An O vacancy (charge +1; the missing O was bonded to 2 Ga and 1 Zn; nearest metals Ga at 1.8 Å, Zn at 2.0 Å, Ga at 2.6 Å, Ga at 3.0 Å and Zn at 3.5 Å) in InGaZnO4 quenched into the amorphous state at 3 K ps⁻¹ was studied in HSE06 on r²SCAN geometries (remark: not checked against measurements; a learned potential made the glass; this form is never the stable one in HSE06), where its square root of the second central moment of the full EPR spectrum due to In, Ga and H hyperfine interactions equals 109.0 mT, its rms width of the whole ESR spectrum from In, Ga and H hyperfine coupling with the dominant nucleus omitted equals 5.5 mT and its PR_spin (fraction of cell, ≈170 atoms) equals 0.026.